Simulation summary

1. parallel-stacked bilayer BN (Ab Bc registry), stacking listed bottom to top, anions in uppercase, symmetric dual-gate doping, electronic temperature 300 K, fixed atomic positions, step = top minus bottom vacuum potential, both extrapolated to the midplane between the outermost atoms: rev-vdW-DF2 (remark: the same calculation in r2SCAN+rVV10 missed its lab check) electrostatic potential difference across the stack at a hole concentration of 3×10¹³ cm⁻² 25.7 mV, electrostatic potential difference across the stack at a hole concentration of 1×10¹³ cm⁻² 68.3 mV, electrostatic potential difference across the stack at a hole concentration of 0.3×10¹³ cm⁻² 108.9 mV, potential step at charge neutrality 133.4 mV
2. a 3-layer stack of WSe2 in AbA BcB CaC stacking, sites lettered from the bottom, anions in capitals, doped by two symmetric gates, carriers at 300 K, atoms held fixed, steps are vacuum above minus below, each extrapolated to the plane midway between the outermost atoms: rev-vdW-DF2 (remark: the same calculation in r2SCAN+rVV10 missed its lab check) electrostatic potential difference across the stack at a hole concentration of 3×10¹³ cm⁻² -39.9 mV, electrostatic potential difference across the stack at a hole concentration of 1×10¹³ cm⁻² -84.3 mV, electrostatic potential difference across the stack at a hole concentration of 0.3×10¹³ cm⁻² -99.9 mV, potential step at charge neutrality -106.7 mV, ΔV at n_e = 0.3×10¹³ cm⁻² -96.6 mV, ΔV at n_e = 1×10¹³ cm⁻² -75.8 mV